Simulation summary

SnTe₃ (space group Cmcm) by vdW-DF-cx (remark: doubtful: it relaxed to a cell whose proportions differ from the given one's by over 8%) → mean density of states in a window of roughly ±0.2 eV centred on EF 0.486 states/eV per atom, relative energy E_rel (reference: P4/nmm structure) 14.99 meV atom⁻¹